Simulation summary

We ran PET-OMat-S (machine-learned potential) on Ta4VC5 in Immm and found that its wavenumber of the lowest-lying optical phonon at the Brillouin zone centre (negative if imaginary) is 82.67 1/cm. When the (11-20) surface of Ba2OS in R-3m (4.1 Å film) is calculated with optB86b-vdW, the ionization potential (IP) is 3.96 eV. We ran BLYP on tetragonal WVTaSi₆ in No. 107 and found that its average DOS within approximately ±0.2 eV of the Fermi level is 0.269 states/eV per atom. When a neutral W vacancy defect (VW) in trigonal WNbS₂Se₂ in No. 156 (24-atom supercell) is calculated with optB88-vdW, the average DOS within approximately ±0.4 eV of the Fermi level is 0.671 states/eV per atom. We ran DFT-PBEsol on spinel Ni₂ZnO₄ and found that its average DOS within approximately ±0.4 eV of the Fermi level is 0.534 states/eV per atom, its spin polarization P close to the Fermi level is 83.32 % and its largest local spin magnetic moment μ_spin is 0.758 μ_B. When V6Bi3Sb in R3m is calculated with MS2, the average DOS within approximately ±0.4 eV of the Fermi level is 0.818 states/eV per atom. When a neutral B vacancy defect (VB) in rhombohedral MgB₂TiO₆ in No. 148 (40-atom supercell) is calculated with vdW-DF-C09, the calculated maximum gap around the Fermi energy is 2.569 eV and the calculated gap between the highest occupied and lowest unoccupied levels is 0.000 eV. When a substitutional Si impurity at the Sb site (SiSb) in rhombohedral ordered In₀.₅Al₀.₅As₀.₇₅Sb₀.₂₅ in No. 160 (on 1 of 4 sublattice sites) is calculated with DFT-PBEsol, the lattice parameter along the a axis is 4.189 Å, the cell parameter along the c axis is 41.73 Å, the doped-site bond distance d_avg, averaged over the 4 nearest neighbours is 2.513 Å and the volumetric strain based on volume per atom is -2.035 %. When a neutral Al vacancy in wurtzite AlAs in P63mc (48-atom cell, As-rich) is calculated with r²SCAN+D3(BJ) (remark: doubtful: it includes the strain energy of another functional's geometry), the E_form is 3.66 eV. We ran WC on Al substituting for Ga (next to 4 Sb) in In2Ga2AsSb3 in P1 (1 in 8) (remark: doubtful: it includes the strain energy of another functional's geometry) and found that its ΔE_sub is -0.04 eV. When monoclinic ordered Sn₀.₅Ge₁.₅SiN₄ in No. 6 is calculated with HSE06@PBE, the calculated maximum gap around the Fermi energy is 3.592 eV and the calculated gap between the highest occupied and lowest unoccupied levels is 3.592 eV. When a free-standing 2D crystal of rhombohedral ordered MoSe₁.₇₅S₀.₂₅ in No. 160 (2-layer) is calculated with r²SCAN+D3(BJ), the cleavage energy Ecl is 0.45 J/m2. We ran DFT (r2SCAN) on tetragonal In₄Sc₃Y₅N₁₂ in No. 119 and found that its theoretical density is 6.302 g/cc, its ⟨dNN⟩ is 2.307 Å, its lattice parameter along the a axis is 4.739 Å, its cell parameter along the c axis is 28.32 Å, its avg. distance from Sc to its 6 NNs is 2.333 Å and its avg. distance from Y to its 6 NNs is 2.381 Å. We ran rev-vdW-DF2 on a free-standing 2D crystal of tetragonal ordered FeS₀.₅Se₀.₅ in No. 99 (3-layer) (remark: doubtful) and found that its average DOS within approximately ±0.2 eV of the Fermi level is 0.628 states/eV per atom. We ran DFT-PBEsol on an orthorhombic calcium dichloride(010) slab in No. 58 (d_slab = 19.2 Å) and found that its CBM depth below vacuum is 2.63 eV. We ran DFT-PBE on a rhombohedral Hf₂CH(112̄0) slab in No. 166 (d_slab = 9.8 Å) and found that its average DOS within approximately ±0.2 eV of the Fermi level is 0.512 states/eV per atom.